{"compound": "Mo(110)-(2×1) with 0.5 ML of O in threefold hollow sites", "system": "surface Mo atom (bonded to 2 O and 10 Mo, and to S of the adsorbate; 1.0 Å below the adsorbate-free surface's top heavy atom) beside intact adsorbed EtSH, coverage 0.89 per nm²", "method": "r2SCAN on r2SCAN+rVV10 geometries", "remark": "at best metastable, as a reacted form is lower", "Mo Bader charge (ground state) [e]": 0.71, "Bader charge of Mo with the core hole (hole charge included) [e]": 0.25}